{"compound": "an isolated pair of neutral V and Pd atoms", "system": "lowest electronic state found, relative to the separate atoms", "method": "scalar-relativistic r²SCAN", "remark": "not checked against measurements; r2SCAN's free V atom has a configuration that isn't the lowest in CCSD(T)", "energy relative to the separated atoms at R = 0.9 Å [eV]": 184.9, "energy relative to the separated atoms at R = 1 Å [eV]": 112.6, "energy relative to the separated atoms at R = 1.1 Å [eV]": 68.61, "energy relative to the separated atoms at R = 1.2 Å [eV]": 41.30, "energy relative to the separated atoms at R = 1.3 Å [eV]": 24.14, "energy relative to the separated atoms at R = 1.4 Å [eV]": 13.59}